First-principles data

## Al(111)/wz-Al₀.₆₇Sc₀.₃₃N(0001)/Al(111) heterostructure under short-circuit conditions, 8 cation planes thick, ordered alloy with zigzag chains of the rarer cation, fcc Al strained to fit the film, abrupt single-domain model, with 1/3 N removed for each outermost cation at its top interface, polarized toward the top interface
PBEsol with a finer k-mesh on r2SCAN+rVV10 geometries results
remark: not checked against measurements; an electrode reconstructed; an electrode reconstructed in the reference capacitor; includes any change in the interface's reconstruction
energy change from the stoichiometric interface (relative to N2 at 0 K, uncorrected): 3.67 eV per N removed

## Pt(111)/wz-Al₀.₆₇Sc₀.₃₃N(0001)/Pt(111) heterostructure under short-circuit conditions, 8 cation planes thick, ordered alloy with zigzag chains of the rarer cation, fcc Pt strained to fit the film, abrupt single-domain model, with 1/3 N removed for each outermost cation at its top interface, polarized toward the top interface
RPBE on r2SCAN+rVV10 geometries results
remark: not checked against measurements; includes any change in the interface's reconstruction
energy change from the stoichiometric interface (relative to N2 at 0 K, uncorrected): 1.68 eV per N removed